W-terminated WC(0001), bare, bis(cyclopentadienyl)ruthenium adsorbed, 0.88 nm² surface unit cell
functional: r²SCAN+rVV10
remark: a lower, reacted state exists; the adsorbed molecule has a nearly broken bond
shortest C–W distance between the molecule and the surface (C in the molecule, W in the surface): 2.24 Å
shortest H–W distance between the molecule and the surface (H in the molecule, W in the surface): 1.94 Å
shortest Ru–W distance between the molecule and the surface (Ru in the molecule, W in the surface): 2.90 Å
maximum relative elongation of the molecule's Ru–C bonds on adsorption: 25 %
net charge of the adsorbed molecule by Bader charge analysis: -1.42 e

clean W(110) surface, tricarbonyl(cycloheptatriene)molybdenum adsorbed on a full inhibitor layer of aniline (bound by aniline → C6H6N* + ½ H2; 2.7 per nm²), less one molecule per cell,, 1.48 nm² surface unit cell
functional: r²SCAN+rVV10
shortest C–W distance between the molecule and the surface (C in the molecule, W in the surface): 2.23 Å
vertical distance of the precursor's Mo above the undisturbed layer's highest heavy atom: 2.1 Å
net charge of the adsorbed molecule by Bader charge analysis: -1.11 e